Task: estimate the r2SCAN (on a learned potential's structures, which DFT didn't relax again where its forces were small, with any size correction from that potential's own relaxations) result for Ca2P2Se6 [P2_1/c].
Answer: calcium vacancy migration energy for three-dimensional diffusion 1.67 eV